| crystal | space group | method | remark | mean Fermi velocity [10⁵ m/s] |
|---|---|---|---|---|
| HfZrN2 | #187 | DFT (r2SCAN) | doubtful | 5.923 |